According to ωB97X-D3(BJ), the gas-phase ligand-exchange reaction AlH2(CH3) + SiH4 → AlH3 + SiH3CH3 has a r(Al–H) for the bond formed in the first product of 1.59 Å, an Al–H Mayer bond order in the first product (new bond) of 0.95, a Hirshfeld partial charge on the Al atom of the first product of 0.49 e, a Si-C bond length in the second product (bond formed by the reaction) of 1.87 Å, a Mayer bond order of the new Si-C bond in the second product of 1.10 and a charge on the silicon centre in the second product by Hirshfeld partitioning of 0.31 e.